r2SCAN+rVV10 gives PtPdS4 [C2/m, No. 12] a nearest neighbours (Pt–S) of 2.38 Å and a nearest neighbours (Pd–S) of 2.39 Å.

HSE06 predicts that a barium monovacancy (VBa) in Nb2Ba2O7 [Cmc2_1, No. 36] (at (0, 0.05, 0), Wyckoff 4a) has a transition level above valence band (+2/+1) of 0.79 eV, a transition level below conduction band (+2/+1) of 3.46 eV, a transition level above valence band (+1/0) of 1.10 eV, a transition level below conduction band (+1/0) of 3.16 eV, a transition level above valence band (0/-2) of 1.21 eV and a transition level below conduction band (0/-2) of 3.05 eV.

r2SCAN+rVV10 with HSE06 band edges gives fluorine at the oxygen position (FO) in AuSeO3Cl [P-1, No. 2] (crystallographic site 2i, (x, y, z) = (0.34, 0.65, 0.05)) (remark: further charges may be stable) a unpaired electrons (charge +1) of 0.00 and a unpaired electrons (charge 0) of 1.

r2SCAN predicts that a (011)-oriented Ni2Fe3 surface [Immm, No. 71] (top layer a half-occupied layer of Fe, then Fe and Ni) has a tensile surface stress averaged over directions of 1.9 N/m.

r2SCAN predicts that the (10-11) surface of TaCo3 [R-3m] (ending in 2 Co over 2 Co and Co) has a work function of 4.6 eV.

r2SCAN+U gives the (100) surface of Ni2V2O7 [P21/c] (ending in O over O, from the bulk band edges) an electron affinity of 5.7 eV.

RPA+ on r2SCAN's orbitals predicts that interstitial silver (Ag_i) diffusion in rutile GeO2 (+1 charge state) (remark: this method missed its lab check) has a migration barrier (along [0 0 1]) of 0.17 eV.

r2SCAN with HSE06 band edges predicts that Sn on Dy's site in Dy2O3 [Ia-3] (site 8a at 0 0 0) has a zero phonon line (hole capture at charge -1) of 3.54 eV, a relaxation energy (hole capture at charge -1) of 1.22 eV, a mean phonon energy (hole capture at charge -1) of 47 meV, a lower bound on the Huang Rhys factor (hole capture at charge -1) of 25.8, a classical barrier to nonradiative capture (hole capture at charge -1) of 1.10 eV and an emission peak if radiative (hole capture at charge -1) of 2.32 eV.

r2SCAN gives a (011)-oriented GaIrRuY2 surface [Imm2, No. 44] (top layer Ir, then Y and, on the other side, top layer Ga, then Ru) a mean surface energy of 1.46 J/m² and a mean tensile surface stress averaged over directions of 0.8 N/m.

r2SCAN gives strontium at the hafnium position adjacent to aluminum at the hafnium position (SrHf–AlHf) in HfO2 [Pca2_1, No. 29] (remark: the host may rearrange around Al_Hf–Sr_Hf(-1)) a binding energy (positive if they attract) (Al_Hf(-1) + Sr_Hf(0) → Al_Hf–Sr_Hf(-1)) of 1.44 eV.

r2SCAN with HSE06 band edges gives Bi vacancy in KBi2CuS4 [Cmc21] (site 4a at 0 0.35 0.21, in the growth that favours it most) (remark: further charges may be stable) a formation energy with Fermi level at valence band top (charge +1) of 1.97 eV, a formation energy with Fermi level at valence band top (charge -1) of 2.89 eV, a formation energy with Fermi level at valence band top (charge -2) of 3.22 eV and a formation energy with Fermi level at valence band top (charge -3) of 3.70 eV.

r2SCAN gives a (1-10)-oriented Ag2F5 surface [P-1, No. 2] (top layer F, then F and Ag2F2) a work function of 7.9 eV.